Simulation summary

With r²SCAN+rVV10, we obtain for an O vacancy near the interface of GeO2 on Ge(001) (2.1 Å into the amorphous GeO2 from interface 1, total charge 0, reaction: Ge-Ge + H2 → Ge-H + H-Ge) (remark: one path at one site in one model; may include a change elsewhere in the stack; not checked against measurements) an energy of the initial state relative to the neutral site alone and H2 in the gas of 0.08 eV, an energy of the transition state relative to the neutral site alone and H2 in the gas of 2.61 eV and an energy of the final state relative to the neutral site alone and H2 in the gas of 0.64 eV.

Calculations on HF adsorbed on Al/Rh-terminated RhAl(110) with RPBE//rev-vdW-DF2 (remark: the same calculation in rev-vdW-DF2 missed its lab check on binding energies) yield a harmonic free energy of adsorption at 10 Pa (200 °C) of 0.81 eV, a harmonic free energy of adsorption at 10 Pa (300 °C) of 0.99 eV and a harmonic free energy of adsorption at 10 Pa (400 °C) of 1.17 eV.

With HSE06-D3(BJ)//r²SCAN+rVV10, we obtain for the etch step CH3Cl(g) → CH3 (on 1 Ni) + Cl (on 1 Ni) (CH3Cl breaking its C-Cl bond) on clean NiO(100) slab (periodic surface cell, 1.38 nm² in area) (remark: not checked against measurements; a structure isn't fully relaxed; its electronic state is in doubt; no Hubbard U) an activation barrier (from the adsorbed state) of 2.66 eV, a transition-state energy (relative to the separated reactants) of 2.14 eV, a reverse barrier of 0.94 eV and an overall barrier (largest rise from any state to a later one) of 2.66 eV.

Calculations on gaseous IrO2H2 (name: dihydridodioxoiridium) with CCSD(T)//ωB97X-D3(BJ) (remark: not checked against measurements; a ground state's spin is unsure) yield an adiabatic electron affinity of 1.75 eV.

Calculations on Ge-doped rutile TiO2 (3 Ge replacing Ti in 8 formula units) (one quasi-random cell, stress-free, space group C2/m, the ideal rutile cell's axes a ≤ b, single domain at 0 K and fixed strain) with r²SCAN+rVV10 with PBEsol's Born charges and ε∞ (remark: this method missed its lab check; undoped rutile TiO2 comes out much too soft) yield a permittivity between fields of ±1 MV/cm (along b) of 56.2, a polarization induced by 1 MV/cm (along b) of 4.89 μC/cm² and an energy density stored at 1 MV/cm (along b) of 2.42 J/cm³.

Calculations on a 2-atom Pt cluster on bare TiN(100) (unreacted with the surface) with RPBE (remark: the same calculation in r2SCAN+rVV10 missed its lab check) yield an energy of the heaped or upright form less the flat-lying form of 0.27 eV.

With rev-vdW-DF2, we obtain for Si adatom overlayer on Mo(111) (slab area 1.2 × 10⁻¹⁴ cm² per cell) a mean formation energy per adsorbate (0.8 per nm², against SiH4(g) and H2(g)) of -1.89 eV, a mean formation energy per adsorbate (5.8 per nm², against SiH4(g) and H2(g)) of -2.05 eV, a mean formation energy per adsorbate (6.7 per nm², against SiH4(g) and H2(g)) of -1.86 eV, a mean formation energy per adsorbate (8.3 per nm², against SiH4(g) and H2(g)) of -1.59 eV, a mean formation energy per adsorbate (11.6 per nm², against SiH4(g) and H2(g)) of -1.27 eV and a mean formation energy per adsorbate (14.1 per nm², against SiH4(g) and H2(g)) of -1.11 eV.

Calculations on hydroxylated α-cristobalite SiO2(101) with 4.9 single silanols per nm², after adsorption of 2.5 HCl per nm² (periodic surface cell, 1.63 nm² in area) with HSE06//r²SCAN+rVV10 yield a shift of the vacuum level from the unmodified surface (against the potential deep in the slab) of 0.77 eV.

With LAK ΔSCF on r²SCAN geometries, we obtain for an O atom (of a hydroxyl; neighbours Zn at 2.01 Å (which has 4 O), Zn at 2.23 Å (4 O), Zn at 2.32 Å (4 O), In at 2.47 Å (6 O); H at 0.989 Å; 0.99 Å from the defect) at an O vacancy holding two H (charge +2; as one H on metal and a hydroxyl; the missing O was bonded to 2 In and 2 Zn; nearest metals Zn at 1.8 Å, Zn at 2.3 Å, In at 2.5 Å, In at 2.6 Å and Zn at 2.8 Å) in indium zinc oxide (amorphous, 1 In per 3 Zn) (remark: a learned potential made the glass; without the cell's charged background, about 0.2 eV higher per unit of positive charge) a core-level O 1s binding-energy shift (relative to its element's mean in the defect-free film) of 1.63 eV.

With ωB97M-V//ωB97X-D3(BJ), we obtain for homolytic cleavage of the P–I bond in gaseous PI (remark: not checked against measurements) a bond dissociation energy at 0 K of 2.13 eV.

Calculations on copper at the indium position in indium phosphide (most favourable atomic arrangement for each defect charge) with HSE06 yield a relaxation volume (charge 0) of -16.4 Å³, a slope of the formation energy with tensile biaxial strain in the (001) plane (charge 0) of 66 meV/%, a slope of the formation energy with tensile strain under uniaxial stress along [110] (charge 0, minimum over orientations) of 13 meV/% and a slope of the formation energy with tensile strain under uniaxial stress along [110] (charge 0, maximum over orientations) of 52 meV/%.

With ωB97M-V/SMD//B3LYP-D4 with 12 explicit outer waters plus a DLPNO-CCSD(T) correction found without them, we obtain for the aqueous equilibrium [NbO(OH)4(H2O)]⁻ + H3PO4 ⇌ [NbO(HPO4)(OH)2(H2O)]⁻ + 2 H2O (ligand, in any protonation state: phosphate) (remark: not checked against measurements, and ωB97M-V/SMD's mean absolute error on binding constants is 1.8 log units) a log10 of the equilibrium constant at 25 °C of 6.2.